When V<sub>Y</sub><sup>0</sup> (next to 1 Au and 2 Ge) in tetragonal Y<sub>8</sub>AuGe<sub>5</sub> [I-4] (pure-element reservoirs, 28-atom supercell) is calculated with PBEsol, the formation energy is 2.59 eV.
When V<sub>N</sub><sup>0</sup> (site 2 of 2) in rhombohedral Ga<sub>3</sub>N<sub>2</sub>P [R3] (pure-element reservoirs, 24-atom supercell) is calculated with r2SCAN, the formation energy is 2.28 eV.
When V<sub>Y</sub><sup>0</sup> (12-fold site) in cubic Y<sub>4</sub>O [Pm-3m] (Y-rich case, periodic cell with 35 atoms) is calculated with r2SCAN, the formation energy is 1.17 eV.
When a neutral As vacancy (site 4 of 4) in In5AlAs6 [R3] (48-atom cell, from the pure elements) is calculated with HSE06 (remark: doubtful: it includes the strain energy of another functional's geometry), the formation energy is 3.12 eV.
We ran HSE06 on Al<sub>Cu</sub><sup>0</sup> (next to 4 Al, 1 Cu and 3 Ni) in rhombohedral Ni<sub>3</sub>Cu<sub>3</sub>Al<sub>2</sub> [R3m] (pure-element reservoirs, 32-atom supercell) (remark: doubtful: it includes the strain energy of another functional's geometry) and found that its formation energy is -0.43 eV.
When V<sub>Cu</sub><sup>0</sup> in a sheet of Cu<sub>2</sub>SnCl<sub>6</sub> (pure-element reservoirs, 36-atom supercell) is calculated with PET-OMat-S+D3(BJ) (machine-learned potential), the formation energy is -0.10 eV.
We ran HSE06+D3(BJ) on Vac<sub>Se</sub><sup>0</sup> (site 2 of 3) in trigonal Mo<sub>3</sub>VS<sub>5</sub>Se<sub>3</sub> [P3m1] (pure-element reservoirs, 36-atom supercell) (remark: doubtful: it includes the strain energy of another functional's geometry) and found that its formation energy is 3.47 eV.
We ran HSE06 on In<sub>Se</sub><sup>0</sup> (next to 1 Ge and 3 In) in rhombohedral SnGeIn<sub>4</sub>Se<sub>8</sub> [R3m] (pure-element reservoirs, 28-atom supercell) (remark: doubtful: it includes the strain energy of another functional's geometry) and found that its formation energy is 1.34 eV.
We ran r2SCAN on V<sub>Ti</sub><sup>0</sup> in tetragonal TiMnPd<sub>6</sub> [P4/mmm] (pure-element reservoirs, 32-atom supercell) and found that its formation energy is 4.05 eV.
When a neutral Mo vacancy in V2MoRu3 [P4/mmm] (24-atom cell, from the pure elements) is calculated with PET-OMAD-S (machine-learned potential), the formation energy is 2.19 eV.
We ran HSE06 on V<sub>Si</sub><sup>0</sup> (next to 2 Co, 2 Ir and 1 Si) in tetragonal La<sub>2</sub>Ir<sub>3</sub>CoSi<sub>4</sub> [P-4m2] (pure-element reservoirs, 30-atom supercell) (remark: doubtful: it includes the strain energy of another functional's geometry) and found that its formation energy is 3.87 eV.
When V<sub>In</sub><sup>0</sup> in tetragonal CaMgIn [I4/mmm] (pure-element reservoirs, 30-atom supercell) is calculated with r²SCAN+rVV10, the formation energy is 1.22 eV.